First-principles data

We ran r2SCAN on Y2Ge2O7 [P43212] and found that its electron occupation of the 2p subshell per oxygen atom is 5.0 and its centre of gravity of the occupied O 2p states with respect to the top of the valence band is -1.75 eV.
We ran r2SCAN on AsO2 [C2/c] and found that its m*_DOS (electrons) is 1.7 m_0, its effective density of states in the conduction band at 300 K is 5.4e+19 per cm³, its energy separation to the next conduction band is 1.93 eV, its valence-band hole effective mass is 2.1 m_0, its valence band DOS mass is 3.2 m_0 and its N_v at 300 K is 1.4e+20 per cm³.
When C6H16Br6N4O4Re [P-1] is calculated with r2SCAN+rVV10, the dE_g/dP is -54.8 meV/GPa, the calculated slope of E_g versus the natural logarithm of volume is 0.90 eV, the calculated direct band gap deformation potential ∂E_g,dir/∂ln V is -1.01 eV, the d ln M/d ln V is 0.03 and the bulk modulus of elasticity is 16.4 GPa.
When AuFr2Br [R-3m] is calculated with r2SCAN+rVV10, the electron band mass is 0.38 m_0.
We ran r2SCAN on Ag6Au2Sb [Immm] and found that its stiffness coefficient c44 is 30.2 GPa, its stiffness coefficient c55 is 31.2 GPa and its stiffness coefficient c66 is 14.2 GPa.
When SnGa6In5 [C2/m] is calculated with r2SCAN, the real part of the dielectric function at 633 nm is -47 and the ε_2 at 633 nm is 23.
When MnMgRbTe3 [P21/m] is calculated with r2SCAN+rVV10, the nearest-neighbour bond length d(Mn–Te) is 2.74 Å, the nearest-neighbour bond length d(Mg–Te) is 2.75 Å and the nearest-neighbour bond length d(Rb–Te) is 3.63 Å.
We ran r2SCAN+rVV10 on SnY8Sb5 [I-4] and found that its μ_0M is 0.14 T and its spin polarization ratio at the Fermi level is 51 %.